Calculated properties

compound & space group & case & method & result \\
\hline
KAuO2 & Pmmm & (010) surface & r2SCAN & surface energy 0.29 J/m² \\
ThMg2Si2 & P4/mmm, #123 & - & r2SCAN & density 5.41 g/cm³; energy above competing phases -19 meV/atom; cohesive energy 4.19 eV/atom; states at Fermi level 0.36 per eV per atom \\
Mg3V2O8 & Cmce, #64 & - & r2SCAN & electronic permittivity 3.57 \\
HfNb2C2 & R-3m, #166 & - & HSE06 with spin-orbit coupling & separation of the Weyl points nearest the Fermi level by HSE06 0.00 Å⁻¹; log10 of the conduction electrons per cm³ at 300 K by HSE06 21.3 \\
C6F8 & P21/c, #14 & - & r2SCAN+D4 & bulk modulus 8 GPa \\
Cs3Mg2H7 & I4/mmm, #139 & - & r2SCAN & energy of formation -0.31 eV per atom \\
Y3Ni6Al2 & Im-3m, #229 & - & r2SCAN & bulk modulus 110 GPa \\
CaMg3(CO3)4 & R32 & - & r2SCAN+rVV10 & calculated band gap 5.68 eV \\
Ni2SnO4 & Fd-3m, #227 & - & PBEsol+DMFT at 600 K & magnetic ions' share of the states at the poorer edge of the gap by DMFT, taken as 0 if there is no gap or a wide band sets it 0.00 % \\
LiTiO2(100) & I41/amd, #141 & - & r2SCAN & work function 2.11 eV \\
ScTi2N2 & C2/m, #12 & - & r2SCAN & density 4.61 g/cm³; energy above competing phases 38 meV/atom; cohesive energy 6.30 eV/atom; states at Fermi level 0.38 per eV per atom \\
Li2Mg3Si2 & R-3m, #166 & - & r2SCAN & volume 17.8 Å³ per atom \\